Compound  Symmetry  System  Method  Remark  Result
1T-VS2  P-3m1  (0001) surface  r2SCAN+rVV10  -  work function 5.76 eV
FeTiO3F  P21, no. 4  -  r2SCAN+U  -  bulk elastic modulus 174 GPa
C2NF3  P21/c, no. 14  -  HSE06+D3  -  cell volume per atom 15.7 Å^3/atom
TeS4O14  P21/c  -  r2SCAN+D4  -  G 14 GPa; Young modulus 34 GPa
ReMnGe2  P21/m  -  r2SCAN  -  ρ_calc 10.24 g/cc; E_hull (compound itself excluded from the hull) 59 meV atom⁻¹; cohesion energy 4.65 eV/atom; Fermi-level density of states 0.39 per eV per atom
La2CuIn(111)  Fm-3m, no. 225  -  PBEsol  -  work function 2.89 eV
SrMoSiO6  P1  -  r2SCAN  -  cell volume per atom 14.1 Å^3/atom
SrNi4Si  Pnma, no. 62  -  r2SCAN  -  cell volume per atom 14.8 Å^3/atom
Ba3P4  Fdd2, no. 43  -  r2SCAN  -  G 21 GPa; Young modulus 53 GPa
UNb3  R-3m, no. 166  -  r2SCAN  -  cell volume per atom 18.6 Å^3/atom
MnGe2  P4/mmm, no. 123  spin-paired calculation  r2SCAN  -  ρ_calc 7.59 g/cc; cohesion energy 3.47 eV/atom; Fermi-level density of states 1.124 per eV per atom
Ti3B2  Cmmm  -  r2SCAN  -  ρ_calc 4.58 g/cc; E_hull (compound itself excluded from the hull) 56 meV atom⁻¹; cohesion energy 5.95 eV/atom; Fermi-level density of states 0.74 per eV per atom
BaGa5Si3  P21/m, no. 11  spin-paired calculation  r2SCAN  -  formation energy from the elements -0.22 eV/atom
SrTiN2  P21/c, no. 14  -  r2SCAN  -  ρ_calc 4.23 g/cc; cohesion energy 5.45 eV/atom
Sc2B4O9  Pc, no. 7  spin-paired calculation  r2SCAN  -  ρ_calc 3.34 g/cc; cohesion energy 6.79 eV/atom
Li3YMn2Zr2N6(10-16)  P3m1, no. 156  -  r2SCAN  may be polar  surface energy 1.29 J/m²